First-principles data

Within MS0, SrCrF6 in R-3m (remark: doubtful: the run may have ended in a false, metastable or unconverged electronic or spin state) is found to have a density of states within about 0.2 eV of the Fermi level of 0.562 states/eV per atom and a spin polarisation near the Fermi level of 100 %.
Within MACE-MPA-0 (machine-learned potential), delafossite CuScO2 in R-3m, no. 166 is found to have a shear modulus (Hill average) of 42.53 GPa, a Young's modulus (Hill average) of 115.7 GPa, an elastic constant C11 of 205.4 GPa, an elastic constant C12 of 76.80 GPa, an elastic constant C13 of 96.25 GPa and an elastic constant C33 of 326.5 GPa.
A neutral Al vacancy in TiFeNiAl in F-43m (32-atom cell) was studied in r²SCAN, where its mean outward shift of the defect site's first shell of neighbours equals -0.011 Å and its largest shift of a host atom equals 0.036 Å.
Ga substituting for In in Zr6AgIn in Pm-3 (1 in 4) was studied in SCAN+rVV10, where its density of states within about 0.4 eV of the Fermi level equals 0.912 states/eV per atom.